Calculated properties

[HSE12s] monoclinic ordered TiSi₀.₅Ge₀.₅ in Pm, No. 6: cell volume per atom = 15.1 Å3/atom
[GGA-PBEsol] monoclinic Ca₄Mg₂SbAsBi₂ in Cm, No. 8 (remark: without LO-TO splitting): maximum zone-center phonon frequency (no LO-TO splitting) = 269 cm⁻¹
[r²SCAN] KBSiS4 in I-4: ρ_calc = 2.193 g/cc, nearest-neighbor distance averaged over all atoms = 2.131 Å, cell parameter a = 6.244 Å, unit-cell parameter c = 8.010 Å, mean distance d_avg of the 4 nearest atoms from the K site = 2.941 Å
[r²SCAN] Sr4Po3S in Pm-3m: cell parameter a = 6.688 Å, ρ_calc = 5.604 g/cc, nearest-neighbor distance averaged over all atoms = 3.344 Å
[r²SCAN] orthorhombic GePtO₄ in Cmmm, No. 65: theoretical band-gap energy = 0.00 eV
[LDA (VWN)] rhombohedral Mg₂Co₃Ga in R3̄m, No. 166, -2% biaxial strain in the (0001) plane: density of states within about 0.2 eV of the Fermi energy = 0.959 states/eV per atom, spin polarisation of the electronic states near the Fermi level = -50.91 %, largest local magnetic moment (spin contribution) = 1.208 μB
[PET-OMAD-S (machine-learned potential)] KYIn2I5Cl in P1: G_VRH = 2.88 GPa, Hill-averaged Young's modulus = 7.96 GPa, ω_max(Γ) of the simulation cell = 239.9 cm⁻¹, energy relative to the composition-weighted average of KYIn₂Cl₆ and KYIn₂I₆ in their R3 forms = 0.402 meV per atom, Hill-averaged Poisson ratio = 0.385, vL (polycrystal) = 1.945 km s⁻¹
[BLYP] tetragonal PdNi₂Al in P4/mmm, No. 123: density of states within about 0.2 eV of the Fermi energy = 0.916 states/eV per atom, mean Fermi velocity ⟨vF⟩ = 2.554 10⁵ m/s, spin polarisation of the electronic states near the Fermi level = -49.60 %, largest local magnetic moment (spin contribution) = 0.310 μB